DFT results

DFT-PBEsol run on MgZr6Sn [P-6m2] finished: DOS near EF (about ±0.4 eV) = 0.908 states/eV per atom